Simulation summary

According to optB86b-vdW on r2SCAN geometries, palladium diffusing by the vacancy mechanism in Ru2Al3 in I4/mmm (starting from Pd_Al + V_Al, lowest-energy pair with Pd moved to the Ru site) (remark: not checked against measurements; the host rearranges differently round the pair and the lone vacancy) has an Eb(solute–vacancy), with Eb > 0 for attraction of 0.47 eV.

At the HSE06 hybrid DFT level, a tin–vacancy defect pair (Sn_{Ga}–V_{Ga}) in monoclinic gallium oxide (charge -1, spin 1/2, on the Ga site with 4 O at a mean 1.84 Å and the Ga site with 4 O at a mean 1.84 Å, about Cs symmetry, nucleus: O with 2 Ga at 1.98 to 1.99 Å, with the most spin) (remark: this charge is never the stable one) shows a net p-electron spin within the atom's projector augmented-wave sphere of 0.734 electrons.

At the DFT (PBEsol) level, the band of the Si-H stretch of SiH bonded to three Si (the lower in wavenumber of 2 such; one mode per cell) at the reacting site after the step Si-H* + Hf(NEt2)4 → Si-Hf(NEt2)3* + HNEt2 on (2×1)-reconstructed Si(100) surface with each dimer atom capped by a single H (simulation cell of 1.2 nm²) (remark: not checked against measurements; the product may have lower forms) shows a surface-normal component of the infrared intensity per cell of 10 km/mol.

According to HSE06 hybrid DFT, O vacancy with added N near the amorphous Hf0.5Zr0.5O2/amorphous SiO2 interface (in the amorphous Hf0.5Zr0.5O2, 1.2 Å away from interface 1) (remark: one site in one model; a nearby site is lower; a lower state of another sort isn't counted; a lower structure may be missing; not checked against measurements) has an E_reaction (passivation, N2 reservoir) at EF = E_midgap of amorphous Hf0.5Zr0.5O2, negative for exothermic of 0.90 eV and a DFT reaction energy of NH3 passivation with 3/2 H2 by-product, EF at mid-gap in amorphous Hf0.5Zr0.5O2 (negative values exothermic) of 2.01 eV.

At the r2SCAN+rVV10 level, the band of the Ti-N stretch of N bonded to Mo and five Ti (one mode per cell) at the reacting site after the step MoO2Cl2 → MoO2Cl* + Cl* on bare TiN(100) (1.2 nm² cell) (remark: such values missed their lab check in r2SCAN+rVV10; the product may have lower forms) shows a band position (harmonic approximation) of 448 cm-1.

According to PBE0-D3(BJ)/SMD//B3LYP-D4, the reaction of H3O⁺(aq) with the WO3 model cluster WO2(OH)-OWO2OH that hydrolyzes the W–O bond (1 M etchant, no further explicit water, hydrolysis) (remark: this method missed its lab check; in ωB97M-V/SMD it lies below a neighboring minimum, so is no barrier from that side; includes the metal's uptake of water; the metal may hold too few waters; with so few waters the separated reactants lie too high, so the etchant seems too reactive; forms with a further bridge, which can be much lower, were left out) has a Gibbs energy of activation Δ‡G from separated reactants (tungsten–oxygen bond cleavage, T = 25 °C) of 16.0 kJ/mol.

At the RPBE//rev-vdW-DF2 level, the dissociation of Al(CH3CH(CH2)CH3)F* into Al(CH3CH(CH2)CH3)* and F* on Al/Ru-terminated RuAl(110) (remark: this method puts whole depositions too far uphill) shows a ΔE_rxn (species adsorbed separately) of 0.39 eV.

At the DFT (PBEsol) level, a 5-atom Nb cluster on Rh(111) (lowest flat-lying form) shows a r_min(Nb-Nb) within the cluster of 2.84 angstrom, a nearest-neighbour distance to surface Rh of 2.31 angstrom, a net Bader charge of the cluster of 3.20 e, a cluster net spin magnetic moment from Hirshfeld analysis of 0.0 μB and a cluster–substrate binding energy excluding the relaxation of the detached cluster (positive = bound) of 23.17 eV.

At the DFT (PBEsol) level, gallium in an interstitial position (Ga_{i}) in boron nitride in F-43m (most stable configuration on the diffusion path) (remark: a rival form or path lies close; not checked against measurements) shows a minimum principal component of the elastic dipole tensor, charge state +1, Fermi level at the valence band maximum (positive for expansion) of 37.9 eV, a median eigenvalue of Pij for q = +1 and EF = Ev (positive = lattice expansion) of 42.2 eV and a largest principal elastic dipole component, q = +1, Fermi level referenced to and set at the VBM (positive sign for lattice dilation) of 68.9 eV.

According to r2SCAN meta-GGA, polar orthorhombic Hf0.5Zr0.5O2 (space group Pca2_1) with 3.12% of the cations replaced by Ca and 6.25% by Ta (fully relaxed, one Zr15Hf14Ta2CaO64 SQS, lowest unconstrained polarization switching pathway found for 32 f.u.) (remark: not checked against measurements) has a polarization reversal barrier of 55.4 meV per formula unit.

According to r2SCAN meta-GGA, an O atom (bonded to 3 In and 1 Zn; 2.63 Å from the defect) at an O vacancy with one H 3.4 Å away (charge -1; as H on metal; the missing O was bonded to 3 In and 1 Zn; the metals nearest to the vacant site are In at 1.7 Å, In at 2.0 Å, In at 2.4 Å, In at 2.5 Å and Zn at 3.7 Å) in a-In-Zn-O (cation ratio In:Zn = 5:1) (remark: such values missed their lab check; a learned potential made the glass; the structure isn't a minimum in HSE06; it may ionize in a larger cell; metals trap two of the electrons, and in HSE06 such forms are almost never as stable as charge +1) has a ¹⁷O quadrupole coupling constant (C_Q) of 2.87 MHz and a ηQ of 0.21.

According to HSE06 hybrid DFT, Ga on Zr's site next to Ga on Zr's site in monoclinic ZrO2 in P21/c (charge -1, spin 1/2, about C1 symmetry, nucleus: Zr with 7 O at 2.03 to 2.29 Å, 2.2 Å from the atom with the most spin) (remark: this charge is never the stable one; the isotropic part is numerically unsure by about 3 MHz; the isotropic part lacks core polarization) has an isotropic hyperfine parameter a for zirconium-91 of 2.51 MHz.

At the r2SCAN meta-GGA level, an O atom (bonded to 3 Ga; 3.26 Å from the defect) at interstitial H (charge +1; as a hydroxyl; nearest metals Ga at 2.3 Å, Ga at 2.6 Å, Ga at 2.8 Å, Ga at 2.8 Å and Ga at 2.8 Å) in a-In-Ga-O (cation ratio In:Ga = 1:5) (remark: such values missed their lab check; a learned potential made the glass) shows a ¹⁷O quadrupole coupling constant (C_Q) of 5.98 MHz and a ηQ of 0.05.

At the ωB97M-V/SMD//B3LYP-D4 level, the second transition state for hydrolysis of the Si–O bond in the SiGe cluster model SiH(GeH3)2-OH in water (3 further explicit waters, in pure water, associative path; at this point: Si-O breaks and 2 H transfers) shows a WBI of the Si–O bond to the leaving group of 0.47, an IAO partial charge of the central Si of 1.00 e and an IAO charge q(O) of the leaving atom of -0.88 e.

According to HSE06-D3(BJ) on r2SCAN+rVV10 geometries, monolayer GaSe-type AlSe on a polar monolayer of CuInP2Se6 (√3×√3 on 1×1 cells, rotated by 30°, the polar layer strained to fit, as the polar layer's dipole switches from away from GaSe-type AlSe to toward it) (remark: not checked against measurements) has a change in the vacuum-to-vacuum electrostatic potential difference, Δ(φ_above − φ_below) of 0.710 V.

According to r2SCAN meta-GGA, an In atom (with a share of the trapped electrons; neighbours O at 2.08, 2.26, 2.26, 2.35 and 2.49 Å; nearest metal In at 3.02 Å; 2.81 Å from the defect) at interstitial H (charge -1; as a hydroxyl; nearest metals In at 2.6 Å, In at 2.8 Å, In at 2.8 Å, In at 2.8 Å and In at 3.2 Å) in amorphous In-Zn oxide (In:Zn = 2:1) (remark: a learned potential made the glass; it may ionize in a larger cell; metals trap two of the electrons, and in HSE06 such forms are almost never as stable as charge +1; includes a lasting rearrangement of the glass) has an increase in s-electron count within the atomic sphere relative to the same atom without the defect of 0.04.

At the LAK ΔSCF on r2SCAN geometries level, an O atom (of a hydroxyl; neighbours Zn at 2.20 Å (which has 5 O), In at 2.25 Å (6 O), In at 2.32 Å (5 O), In at 2.46 Å (6 O); H at 0.975 Å; 0.98 Å from the defect) at interstitial H (charge +1; as a hydroxyl; nearest metals Zn at 2.6 Å, In at 2.6 Å, In at 2.7 Å, In at 2.7 Å and In at 2.8 Å) in amorphous In-Ga-Zn oxide (In:Ga:Zn = 5:1:3) (remark: a learned potential made the glass; without the cell's charged background, about 0.2 eV higher per unit of positive charge) shows an O 1s BE shift vs. mean O BE of the defect-free film of 1.71 eV.

According to r2SCAN meta-GGA, interstitial H in amorphous In-Nb oxide (In:Nb = 5:1) (remark: a learned potential made the glass; not checked against measurements; the RPA puts such levels lower in energy; single trapped electrons weren't searched, and may be lower in hybrids) has a σ[ε(+1/-1)] over sites (q = -1: hydride only) of 0.16 eV.

At the r2SCAN meta-GGA level, a hydrogen–oxygen defect pair (H_{i}–O_{i}) in hexagonal lanthanum oxide in P-3m1 (charge -1, at a 6-fold site of O, C2h symmetry, local vibrational mode: the 5th highest of 5, mostly of atoms other than the defect's H and O) (remark: its lab check passed, but had no case like this; the structure may be metastable in r2SCAN; may lie within the host's longitudinal optical band) shows an isotopic shift in harmonic frequency when the defect's ¹⁶O is replaced by ¹⁸O of -0.7 cm-1.

According to r2SCAN meta-GGA, the silicon vacancy on the silicon/tungsten-terminated (110) face of WSi2 in the C11b structure (bulk-terminated surface) (remark: this method missed its lab check on pure metals' adatoms; this ideal face wouldn't be stable in equilibrium; may not be converged with the cell's size) has an activation energy Q for [-110] diffusion, formation plus migration, at exact stoichiometry and 300 °C of 2.09 eV and a sum of formation and migration energies for diffusion across [-110], stoichiometric composition at 300 °C of 2.09 eV.

According to HSE06 hybrid DFT, strontium and niobium co-doped tetragonal-phase ZrO2 (P42/nmc), at 6.25% and 12.5% of cation sites, respectively (fully relaxed, single Zr26Nb4Sr2O64 SQS) (remark: not checked against measurements; the tetragonal cell is distorted, and is tetragonal only on average) has a computed band gap Eg (counting any defect levels) of 4.91 eV.

According to rev-vdW-DF2 on r2SCAN+rVV10 geometries, the reaction Si-Si + HCl → Si-Cl + H-Si of one molecule with one Si-Si bond in SiOₓ (amorphous, x = 1.75, cell formula Si40O70) (at a 2.34 Å bond chosen as representative, where the Si under attack is bound to 3 O and 1 Si and the departing Si to 3 O and 1 Si, the latter's back bonds at 102°, 115° and 120° to the bond) (remark: not checked against measurements; the glass is a bond-switching model) has an initial-state energy (molecule next to the bond) referenced to the free gas and the bare glass of -0.15 eV.

At the DFT (PBEsol) level, aluminum diffusion along the (11-21)[1-100] symmetric tilt grain boundary in hexagonal close-packed ruthenium (remark: the same calculation in r2SCAN missed its lab check) shows an activation energy for migration of the Al–vacancy pair on Ru sites along [1-100] of 1.44 eV and an activation energy for migration of the Al–vacancy pair on Ru sites along [11-2-6] of 1.44 eV.

According to HISS, F interstitial in amorphous InGaZnO4 (cooling rate 270 K/ps) (site where it relaxes to a fluoride ion in charge state -1, F coordinated to two In atoms at 2.09 and 2.26 Å, EF at the CBM, relative to ½F2) (remark: a learned potential made the glass; not checked against measurements; one site in one model) has a formation energy in charge state -1 of -4.25 eV.

At the r2SCAN meta-GGA level, Te on P's site next to interstitial H in zinc-blende GaP in F-43m (charge 0, C3v symmetry, atom: the defect's H, with 1 Ga as neighbours) (remark: the cell may be too small) shows a highest local vibrational mode (LVM) frequency with only this atom allowed to move of 1671 cm-1, an Einstein wavenumber along the intermediate principal axis (all other atoms fixed) of 805 cm-1 and a single-atom vibrational frequency in the softest direction with all other atoms frozen of 804 cm-1.

According to DD-r2SCAN, silver replacing indium (Ag_{In}) in indium phosphide (ground-state configuration in each charge state) has an Ω_rel at q = 0 of -5.3 Å3, a rate of change of formation energy with (001) in-plane biaxial tensile strain at charge 0 of 21 meV/%, a rate of change of the formation energy with uniaxial-stress tensile strain along [110], q = 0, lowest value over orientations of 0 meV/% and a strain sensitivity of the defect formation energy under [110] uniaxial tensile stress, signed maximum over orientations (q = 0) of 21 meV/%.

At the r2SCAN meta-GGA level, Mo-site Cl at the commensurate MoSi2(110)/TaN(0001) heterointerface, with tetragonal MoSi2 and N-terminated TaN of WC type (areal solute density 1/0.71 nm⁻², commensurate 4:9 surface cells, θ = 0.1°, ε(TaN) = 2.8%, 2.5%) (remark: not checked against measurements; an idealized interface, with no sites tried inside the TaN) shows a segregation energy at the most stable site, relative to a substitutional site in bulk MoSi2 (negative = favorable segregation) of -4.67 eV.

According to HSE06 on r2SCAN geometries, an O atom (bonded to 3 Ga; 3.76 Å from the defect) at interstitial H (charge +1; as a hydroxyl; nearest metals Ga at 2.3 Å, Ga at 2.4 Å, Ga at 2.6 Å, Zn at 2.6 Å and Ga at 3.1 Å) in a-Ga-Zn-O (cation ratio Ga:Zn = 5:1) (remark: such values missed their lab check; a learned potential made the glass) has a ¹⁷O quadrupole coupling constant (C_Q) of 5.89 MHz.

At the RPBE on rescaled r2SCAN geometries level, the nitrogen-oxygen complex with each atom occupying its own nickel vacancy in an off-centre position in nickel monosilicide in Pnma (MnP-type lattice, 96-site supercell, 2.45 Å apart on sites 2.65 Å apart, with 1 host neighbour(s) in common, N next to 4 Si, O next to 3 Si) (remark: not checked against measurements; may include binding to the vacancies beside the guests; the interaction reaches far, so further shells and periodic images may matter) shows a pair binding energy (positive when binding is favorable) of 1.590 eV.

According to RPBE, Ti/NiAl(110) (single adatom, bare surface) (remark: the same calculation in r2SCAN+rVV10 missed its lab check on metal adatoms) has an adatom adsorption energy, E_ads = E(slab+atom) − E(slab) − E(atom) of -3.590 eV.

According to r2SCAN+rVV10, the removal of one surface atom as GeBr4(g) on H-terminated Ge(110) surface, one H atop each top Ge atom, after Br substitution of 6.6 H nm⁻² (cell area 1.36 nm²) (remark: not checked against measurements; an upper bound) has an E_rem, lowest value among the sites found, any ligands sourced from the surface of 3.31 eV.

At the r2SCAN meta-GGA level, bulk GaP (F-43m) in which 3.12% of the gallium sites are occupied by thallium (impurity density 7.7×10²⁰ cm⁻³) (non-SOC calculation, ordered array of neutral impurities, host at its undoped r2SCAN lattice constants) (remark: not checked against measurements) shows a zone-folding-corrected conduction-band group velocity relative to the undoped band's, at the Fermi level that one electron per dopant would give of 0.99, a spectral weight of the unfolded conduction band at the level corresponding to one electron per dopant of 95 %, a Tl-projected weight of the conduction band at the EF expected for one electron per dopant of 3.1 % and a CB weight on replaced host atom (undoped, at EF for n = N_dopant) of 1.9 %.